PBEsol run on Mg2ScSn (P4/mmm, tetragonal), antimony replacing tin (Sb_Sn), 1 in every 8 substituted finished: substitution energy E_sub = -0.02 eV